PET-MAD-S 1.6 (machine-learned potential) run on Ag2 La1 P2 Sr1 [P-3m1] finished: elastic stiffness constant C44 = 34.83 GPa, Poisson's ratio from the Hill-averaged bulk and shear moduli = 0.283, longitudinal sound velocity v_l (polycrystalline) = 4.200 km s⁻¹, shear sound speed (polycrystalline) = 2.310 km s⁻¹, Debye temperature from elastic constants = 269.5 K
DFT-PBEsol run on Co2 In3 Ti3 [P-62m] finished: calculated energy band gap = 0.0 eV
DFT (LDA) run on Re3Ag [Cmmm] finished: lowest q = 0 optical phonon frequency ν_opt (minus sign if imaginary) = -99.28 cm^-1
r²SCAN0 run on Bi1 Ga3 Se4 Te2 [Cm], on the lattice of BiSb3Se4Te2 finished: calculated smallest valence-to-conduction band gap at the same k-point = 1.308 eV
DFT-r2SCAN run on Cd5HgS5Se [P3m1] finished: conduction-band effective mass = 0.11 m0
DFT-HSE06 run on Ga1 P1 S1 Se3 [P1], +1.5% biaxial strain in the (001) plane, other dimensions held finished: calculated smallest valence-to-conduction band gap at the same k-point = 2.974 eV
r²SCAN+D4 run on ordered InSe0.75S0.25 [R3m], at 1.5 GPa finished: calculated energy band gap = 0.9 eV
r²SCAN+D3(BJ) run on 4H-SnS2 finished: unit-cell parameter a = 3.658 angstrom, cell length c = 11.90 angstrom, crystallographic density D_x = 4.403 g/cm³, avg. NN distance r_NN = 2.568 angstrom, minimum first-shell distance around S = 2.568 angstrom, largest S–ligand distance in the first coordination shell = 2.569 angstrom; vs measured: a = 3.645 Å (4H); SnS2 (α): density = 4.5 g/cm³
PET-OMAD-S (machine-learned potential) run on Ti2SiN [R-3m] (remark: without LO-TO splitting) finished: highest optical phonon frequency at Γ = 606 cm^-1
DFT-PBEsol run on Ga2 Se5 [I4/m] finished: lowest q = 0 optical phonon frequency ν_opt (minus sign if imaginary) = 75.11 cm^-1, Tr(κ_L)/3 at 300 K = 4.104 W/m·K, phonon thermal conductivity κ_ph in the plane normal to c at 300 K = 3.385 W/m·K, lattice thermal conductivity in the c direction at 300 K = 5.542 W/m·K, κ_l,avg (300 K, no isotope scattering) = 4.183 W/m·K
DFT-r2SCAN run on Ru3 Zr5 [P4/mmm] finished: E_form = -0.5 eV atom⁻¹
r²SCAN+rVV10 run on Ge2 Pt1 S6 [C2/m] finished: mean atomic volume = 20 Å3/atom